Calculated properties

Compound; Symmetry; Method; Mean atomic volume [Å³/atom]
HgGeSb2; No. 65; r2SCAN+rVV10; 32.9
FeBi2O5; No. 88; r2SCAN+U+rVV10; 13.6
ScHfC2N5; No. 9; r2SCAN+rVV10; 11.2
SnPd3O5; No. 1; r2SCAN+rVV10; 13.9
CuWSi; No. 13; r²SCAN; 13.3
Ti2CaTe5; No. 2; r²SCAN; 29.7
Ru2CrMg; No. 225; r²SCAN; 13.3
Mo5P3; Pmm2; r2SCAN+rVV10; 14.6
SrSn2Sb2As4; P-3m1; r²SCAN; 27.3
Bi9AgLi26; No. 189; r2SCAN+rVV10; 20.8
HfAlBO5; No. 14; r²SCAN; 9.7
Ni3Ga2Ge; P6/mmm; r²SCAN; 13.9